| Compound | System | Functional | Remark | Result |
|---|---|---|---|---|
| an extra S atom in amorphous TiN | mean over cells | DFT-r2SCAN | not checked against measurements; a site's energy may be too low, if the glass itself settled; a most stable site has a host atom moved to another place, and a lower one may have been missed; a learned potential made the glass | zero-point correction to the solution energy at the most stable site (from triplet S2 gas) 0.03 eV |
| ZnO:Bi (P63mc, [Bi] = 1.2×10²¹ cm⁻³, 2.78% of Zn sites) | neutral dopants in a periodic supercell, undoped r2SCAN lattice parameters, without SOC | TASK on r²SCAN geometries | not checked against measurements | Fermi level above the conduction band edge (undoped host with as many electrons in jellium) 1.150 eV |
| clean β-Ga₂O₃(010) surface | F atom (bonded to 2 Ga of the surface) of reacted SiF4 (split into F3Si (on Ga and O) and F (on Ga)), 0.73 nm⁻² coverage | HSE06 ΔSCF on r²SCAN+rVV10 geometries | not checked against measurements; the surface is metastable, as it has a lower form; other products may be lower | core-level F 1s binding-energy shift (relative to F bonded to Si in gaseous SiF4) -3.17 eV |
| Si₀.₅Ge₀.₅(100)-(2×1), with one H on each dimer atom | etch step Cl2(g) → Cl (on a further Ge) + Cl (on a further Si), with the surface's Si-Ge parted (the first reaction of Cl2 near the Si-Ge dimer bond of (*Ge)2(*GeH)SiH), near the site: one Ge atom starts bonded to H at 1.54, Si at 2.40, Si at 2.41, Si at 2.44 Å, 1.22 nm² cell | RPBE//r²SCAN+rVV10 | not checked against measurements; one random arrangement of the alloy | adsorption energy before reaction (negative if bound) 0.10 eV; reaction energy (from the separated reactants to the product) -2.41 eV |
| non-crystalline In-Zn oxide of metal composition In:Zn = 1:2 | In atom (with a share of the trapped electrons; neighbours O at 2.14, 2.15 and 2.20 Å; nearest metal Zn at 2.58 Å; 1.81 Å from the defect) at an O vacancy (charge 0; the missing O was bonded to 2 In and 2 Zn; nearest metals In at 1.8 Å, Zn at 1.8 Å, Zn at 2.5 Å, In at 2.7 Å and Zn at 3.1 Å) | r²SCAN ΔSCF | not checked against measurements; a learned potential made the glass | core-level In 3d binding-energy shift (relative to its element's mean in the defect-free film) -0.25 eV |
| rutile TiO₂ with 4 Sb_Ti + 1 V_Ti per 12 f.u. | lowest arrangement found, stress-free, space group Pmm2, the ideal rutile cell's axes a ≤ b | DFT (LDA) | not checked against measurements; the rutile cell can't hold a distortion that may lower it; the cell is polar, so this may be a frozen ferroelectric's response; undoped rutile TiO2 comes out much too soft; includes local shifts around the defects | ionic polarization from formal charges 6.4 μC/cm² |
| bare β-Si3N4(0001) | C atom (bonded to 3 C) of intact adsorbed Pt(MeCp)Me3, coverage 0.67 per nm² | HSE06 ΔSCF on r²SCAN+rVV10 geometries | not checked against measurements; the surface is metastable, as it has a lower form; partly dissociated, with a bond stretched by over 18%; at best metastable, as a reacted form is lower | core-level C 1s binding-energy shift (relative to C bonded to 3 C and Pt in gaseous Pt(MeCp)Me3) 0.07 eV |
| clean (100)-oriented MgO surface | C atom (bonded to 3 H and C; one of 4 alike) of intact adsorbed Hf(NEtMe)4, 0.71 nm⁻² coverage | PBEsol ΔSCF on r²SCAN+rVV10 geometries | its lab check passed, but had no case like this | core-level C 1s binding energy (from the vacuum level of the adsorbate-free surface, calibrated to one measured line) 289.26 eV |